First-principles data

We ran HSE on monoclinic PaTe2Br2 (C2/m, No. 12) and found that its theoretical VBM–CBM gap is 0.14 eV.
We ran HSE on orthorhombic NaI·H2O (Pmma, No. 51) and found that its theoretical VBM–CBM gap is 4.75 eV.
We ran HSE on rhombohedral CoMn3O8 (R-3m, No. 166) and found that its theoretical VBM–CBM gap is 2.57 eV.
When 6H-BaCrO3 (P63/mmc, No. 194) is calculated with HSE, the theoretical VBM–CBM gap is 0.00 eV.
When Li2IrO4 (C2/m) is calculated with r²SCAN, the theoretical VBM–CBM gap is 0.00 eV.
We ran HSE on tetragonal Rb2FeIF6 (I4/mmm, No. 139) and found that its theoretical VBM–CBM gap is 3.23 eV.
When monoclinic CsRbZnBr4 (P21/m, No. 11) is calculated with HSE, the theoretical VBM–CBM gap is 5.00 eV.
We ran HSE on orthorhombic Cu2MnO4 (Fddd, No. 70) and found that its theoretical VBM–CBM gap is 0.00 eV.
When tetragonal Zr5Mn4In (P4/mmm, No. 123) is calculated with r²SCAN, the theoretical VBM–CBM gap is 0.00 eV.
When orthorhombic CsCuThSe3 (Cmcm, No. 63) is calculated with HSE, the theoretical VBM–CBM gap is 2.54 eV.
When C2I2F4 (P21/c) is calculated with HSE, the theoretical VBM–CBM gap is 4.04 eV.
We ran HSE on monoclinic Cs2Ca3F8 (C2/m, No. 12) and found that its theoretical VBM–CBM gap is 8.06 eV.
When RbAuF6 (R-3m) is calculated with HSE, the theoretical VBM–CBM gap is 4.48 eV.
We ran HSE on monoclinic calcium gallogermanate (Ca3Ga2Ge4O14) (C2, No. 5) and found that its theoretical VBM–CBM gap is 5.08 eV.
We ran r2SCAN+rVV10 on monoclinic Cs2Cu2NpTe4 (C2/m, No. 12) and found that its theoretical VBM–CBM gap is 0.26 eV.
When monoclinic NaLaCoWO6 (P21, No. 4) is calculated with HSE, the theoretical VBM–CBM gap is 3.61 eV.
When cubic KEuHgBi (F-43m, No. 216) is calculated with HSE, the theoretical VBM–CBM gap is 0.95 eV.
When triclinic TlPuH2Br8 (P-1, No. 2) is calculated with HSE, the theoretical VBM–CBM gap is 1.05 eV.
When cubic AgBi5S8 (F-43m, No. 216) is calculated with r2SCAN+rVV10, the theoretical VBM–CBM gap is 1.74 eV.
We ran HSE on Co2N (Pbcn) and found that its theoretical VBM–CBM gap is 0.15 eV.
When tetragonal MoPd2Pt (I4/mmm, No. 139) is calculated with r²SCAN, the theoretical VBM–CBM gap is 0.00 eV.
We ran HSE on monoclinic SiPN3 (Cc, No. 9) and found that its theoretical VBM–CBM gap is 5.40 eV.
We ran r²SCAN on orthorhombic VW6Mo (Cmmm, No. 65) and found that its theoretical VBM–CBM gap is 0.00 eV.
When triclinic C20H14CdN16S2 (P-1, No. 2) is calculated with HSE, the theoretical VBM–CBM gap is 3.67 eV.